crystal	symmetry	case	theory	remark	result
chlorine-passivated Si(100)-2×1 surface with one chlorine atom on each dimer atom	-	etch step (*Ge)(*Si)(*SiCl)SiCl + HCl(g) → (*Ge)(*SiCl)SiCl2 + *SiH (HCl breaking the Si-Si back bond; Ge in place of one of the site's Si neighbours), 1.18 nm² cell	transition-state theory on HSE06-D3(BJ)//r²SCAN+rVV10	r2SCAN+rVV10 missed its lab check on barriers; a higher saddle may lie on the way	log10 of the rate of crossing the barrier in s⁻¹ (from the gas at 1 Torr, per free site, 25 °C) -23.2; log10 of the rate of crossing the barrier in s⁻¹ (from the gas at 1 Torr, per free site, 250 °C) -12.0; log10 of the rate of crossing the barrier in s⁻¹ (from the gas at 1 Torr, per free site, 600 °C) -5.9; log10 of the rate constant of crossing the barrier in s⁻¹ (from the adsorbed state, 25 °C) -17.6; log10 of the rate constant of crossing the barrier in s⁻¹ (from the adsorbed state, 250 °C) -5.5
amorphous 1:3:6 indium-gallium-zinc oxide	-	O atom (neighbours Zn at 1.91 Å (which has 4 O), Zn at 1.98 Å (4 O), Zn at 1.99 Å (4 O), Zn at 2.08 Å (5 O)), defect-free, quenched sample 1, 1 eV broadening, energy scale calibrated to ZnO's measured peak	LAK with a full core hole on r²SCAN geometries	such values missed their lab check; a learned potential made the glass	onset of the O K-edge absorption (where the cross-section reaches 0.25 Mb) 531.88 eV; centroid of the O K-edge absorption (over 528 to 548 eV) 538.34 eV; peak energy of the O K-edge absorption (the only peak) 535.8 eV
gas-phase oxidative addition Rh(C2H4)Cp + SiH2Cl2 → Rh(SiH2Cl)(C2H4)CpCl	-	-	ωB97X-D3(BJ)	-	reaction entropy at 298 K and 1 bar -178.4 J/(mol K); zero-point contribution to the reaction enthalpy 9.9 kJ/mol
polar orthorhombic (Pca21) ZrO2 with La on 6.25% of the cation sites and Ta on 6.25% of the cation sites	-	(001) film at +2% biaxial strain, one quasi-random Zr28La2Ta2O64 cell, single domain, axis 1 the long one and 3 along the polarization as counted from fluorite	r²SCAN+rVV10	not checked against measurements	elastic constant C44 76 GPa; elastic constant C55 55 GPa; elastic constant C66 88 GPa
the reaction Ti(C6H6)(NH3)* → Ti(C6H6)(NH2)* + H* on N/Ti-terminated TiN(100)	-	-	RPBE//rev-vdW-DF2	-	activation barrier from the adsorbed reactant 0.46 eV
a-SiO2 with an OH site density of 4.1 sites/nm²	-	reaction O-H* + Mo(PhEt)2 → O-Mo(PhEt)(PhEt·H)* (Mo(PhEt)2 = bis(ethylbenzene)molybdenum) at a full inhibitor layer of acetic acid (bound by AcOH + OH* → C2H3O2* + H2O; 3.4 per nm²), less one molecule per cell,, 1.45 nm² cell	r²SCAN+rVV10	an unconfirmed saddle; one patch of a glass that a learned potential made; the slab has a lower form	Bader charge of the reacting O atom at the transition state -1.51 e; Bader charge of the reacting H atom at the transition state 0.40 e; Bader charge of the reacting Mo atom at the transition state 1.40 e; Bader charge of the reacting C atom at the transition state -0.22 e
W	Im-3m	isolated [110] wire in vacuum, 0.6 nm in diameter,, 8 atoms per repeat	r²SCAN	magnetic here, unlike the bulk, perhaps spuriously	mean change in bond length on relaxing from the ideal cut -5.5 %; largest distance between nuclei across the wire 4.8 Å
bond scission in adsorbed SiClF2 yielding SiF2* + Cl* on the Si/Ti-terminated (131) plane of the C54 polymorph of TiSi2 (Miller indices for a < b < c)	-	-	RPBE//rev-vdW-DF2	-	activation barrier from the adsorbed reactant 0.00 eV
a-Al2O3 with an OH site density of 7.2 sites/nm²	-	reaction OH* + iPrOH → OiPr* + H2O (iPrOH = isopropanol), 1.11 nm² cell, gas at 10 Pa	transition-state theory on HSE06-D3(BJ)//r²SCAN+rVV10	r2SCAN+rVV10 missed its lab check on sticking probabilities; one patch of a glass that a learned potential made; the slab has a lower form	log10 of the net rate per site in s⁻¹, ignoring competing reactions (150 °C) 1.1; log10 of the net rate per site in s⁻¹, ignoring competing reactions (250 °C) 0.9; log10 of the net rate per site in s⁻¹, ignoring competing reactions (350 °C) 0.7; log10 of the net rate per site in s⁻¹, ignoring competing reactions (450 °C) 0.5
Si-N cleavage reaction in silicon nitride wet etching by aqueous HF2⁻ (model cluster Si(NH2)(OH)2-N(SiH3)2)	-	3 further explicit waters, etchant at 1 mol/L, associative path	ωB97M-V/C-PCM//B3LYP-D4	this method missed its lab check	Gibbs energy of the reactant complex relative to the separated reactants (25 °C) 23.6 kJ/mol; Gibbs energy of the first transition state relative to the separated reactants (Si-F forms, 25 °C) 50.2 kJ/mol; Gibbs energy of the first intermediate relative to the separated reactants (adduct, 25 °C) -2.2 kJ/mol; Gibbs energy of the second transition state relative to the separated reactants (Si-F forms, 25 °C) 26.9 kJ/mol; Gibbs energy of the second intermediate relative to the separated reactants (adduct, 25 °C) -19.7 kJ/mol; Gibbs energy of the third intermediate relative to the separated reactants (adduct, 25 °C) 40.8 kJ/mol
the reaction MoCl2* + H* → MoCl* + HCl* on Mo(321)	-	-	RPBE//rev-vdW-DF2	the barrier may be far too high, as the path may not begin at the reactant's lowest pose; probably too high; only an estimate, as no saddle converged; the top lies below the separated reactants or products	activation barrier from the separately adsorbed reactants 2.26 eV
HfO2/SiO2 on Si0.75Ge0.25(001) pseudomorphically strained to Si	-	model's 24 O atoms bonded to two Si in the amorphous SiO2 on the channel's upper face in a stack	PBEsol on HSE06 geometries	atoms' shifts narrowly missed their lab check; one small model of the interface; the alloy is an ordered stand-in	mean initial-state O 1s binding-energy shift (relative to the mean line inside the amorphous SiO2 on the channel's upper face) -0.01 eV; lowest initial-state O 1s binding-energy shift (relative to the mean line inside the amorphous SiO2 on the channel's upper face) -0.24 eV; highest initial-state O 1s binding-energy shift (relative to the mean line inside the amorphous SiO2 on the channel's upper face) 0.40 eV
gaseous Ni(C2Me2)(CO)2	-	name: (2-butyne)dicarbonylnickel	ωB97M-V without VV10//ωB97X-D3(BJ)	not checked against measurements	mean static electronic polarizability 15.8 Å³
wurtzite AlN	P63mc	Mo on Al's site, charge +1, 2 unpaired electrons, no free-carrier scattering, 1e20 defects/cm³, averaged over directions	HSE06 (partly with r²SCAN force constants) + T-matrix and Boltzmann transport	the same calculation in r2SCAN missed its lab check on dopants that give free carriers; the defect's scattering is probably a little low; leaves out scattering by the defect's spin or reorientation	lattice thermal conductivity at 300 K (with only the defect's force-constant change) 209 W/(m K)
In2O3 (amorphous)	-	O atom (bonded to 4 In; 3.71 Å from the defect) at an O vacancy (charge +2; the missing O was bonded to 4 In; nearest metals In at 2.2 Å, In at 2.4 Å, In at 2.4 Å, In at 2.7 Å and In at 4.0 Å)	LAK on r²SCAN geometries	such values missed their lab check; a learned potential made the glass	quadrupole coupling C_Q of ¹⁷O -1.57 MHz
a-HfO2 with an OH site density of 6.7 sites/nm²	-	reaction O-H* + SiH4 → O-SiH3* + H2, 1.19 nm² cell, gas at 10 Pa	transition-state theory on optB88-vdW//r²SCAN+rVV10	r2SCAN+rVV10 missed its lab check on sticking probabilities; one patch of a glass that a learned potential made	log10 of the net rate per site in s⁻¹, ignoring competing reactions (150 °C) -3.6; log10 of the net rate per site in s⁻¹, ignoring competing reactions (250 °C) -2.7; log10 of the net rate per site in s⁻¹, ignoring competing reactions (350 °C) -2.0; log10 of the net rate per site in s⁻¹, ignoring competing reactions (450 °C) -1.5